Calculated properties

Q: What does HSE06 give for Al₃CoIr₂ (P4/mmm, #123)?
A: The elastic stiffness constant C13 is 138.9 GPa, the elastic stiffness constant C33 is 250.7 GPa, the elastic stiffness constant C44 is 139.1 GPa, the largest atomic spin magnetic moment is 1.264 μB, the Poisson's ratio νH in the Hill approximation is 0.243 and the vL (polycrystal) is 5.707 km s⁻¹.

Q: What does PBEsol give for Lu₂S₂Te (P-3m1, #164)?
A: The elastic stiffness constant C13 is 51.90 GPa, the elastic stiffness constant C33 is 104.0 GPa, the elastic stiffness constant C44 is 42.67 GPa, the Poisson's ratio νH in the Hill approximation is 0.337, the vL (polycrystal) is 3.743 km s⁻¹ and the speed of sound (shear waves, polycrystal) is 1.858 km s⁻¹.

Q: What does PBEsol give for MgCdZn3Se5 (R3m)?
A: The elastic stiffness constant C13 is 37.54 GPa, the elastic stiffness constant C33 is 104.6 GPa, the elastic stiffness constant C44 is 17.46 GPa, the Poisson's ratio νH in the Hill approximation is 0.335, the vL (polycrystal) is 4.141 km s⁻¹ and the speed of sound (shear waves, polycrystal) is 2.062 km s⁻¹.

Task: estimate the PBEsol result for LaSb₂O₄I (P4/mmm, #123).
Answer: elastic stiffness constant C13 35.00 GPa, elastic stiffness constant C33 83.34 GPa, elastic stiffness constant C44 25.14 GPa, Poisson's ratio νH in the Hill approximation 0.269, vL (polycrystal) 4.310 km s⁻¹ and speed of sound (shear waves, polycrystal) 2.421 km s⁻¹